Simulation summary

Within DFT-PBEsol, triclinic Fr₃CsH₄O₄ (P1) is found to have a formation enthalpy of -1.31 eV atom⁻¹.
Sb on the Hg site in zinc-blende mercury telluride (12.5% Sb) was studied in r²SCAN-L, where its spectral reflectance at 589 nm equals 37.08 %, its refractive index n (λ = 589 nm) equals 3.204, its extinction coefficient at 589 nm equals 1.642, its refractive index n (λ = 193 nm) equals 1.236 and its extinction coefficient at 193 nm equals 1.904.
A neutral vacancy on the Ga sublattice in tetragonal TiIr₄Zn₂Ga (P4/mmm) (32-atom cell, from the pure elements) was studied in DFT (r2SCAN), where its energy of formation equals 3.57 eV.
Within vdW-DF-cx, orthorhombic Cu₂SiS₂Se (Imm2) (remark: doubtful) is found to have an electron band mass of 0.35 m_e.